HSE06, on the structure from r2SCAN+rVV10 gives K3Be4(P3O10)(PO4)2 (P21212) an electronic permittivity in HSE06 of 2.20. HSE06, on the structure from r2SCAN+rVV10 gives CsSbZn (P-6m2) an electronic permittivity in HSE06 of 8.31. HSE06, on the structure from r2SCAN predicts that PbCd(CO3)2 (R-3) has an electronic permittivity in HSE06 of 3.27. HSE06, on the structure from r2SCAN predicts that AsBeLi (P4/nmm) has an electronic permittivity in HSE06 of 8.15. HSE06, on the structure from r2SCAN predicts that HfO9Re2 (P-4m2) has an electronic permittivity in HSE06 of 2.93. HSE06, on the structure from r2SCAN gives rubidium metatitanate (Cmcm) an electronic permittivity in HSE06 of 3.09. HSE06, on the structure from r2SCAN predicts that RbLu2F7 (Cmmm) has an electronic permittivity in HSE06 of 2.09. HSE06, on the structure from r2SCAN predicts that cesium tetraperoxotantalate(V) (I-42m) has an electronic permittivity in HSE06 of 2.66. HSE06, on the structure from r2SCAN gives C2LiO2 (I4/m) an electronic permittivity in HSE06 of 2.37. HSE06, on the structure from r2SCAN+rVV10 gives AuO8Se2Tl (C2/m) an electronic permittivity in HSE06 of 3.78. HSE06, on the structure from r2SCAN+rVV10 gives LiBeSnF7 (P21/c) an electronic permittivity in HSE06 of 1.70. HSE06, on the structure from r2SCAN gives C2ClMgNa3O6 (Fd-3) an electronic permittivity in HSE06 of 2.26.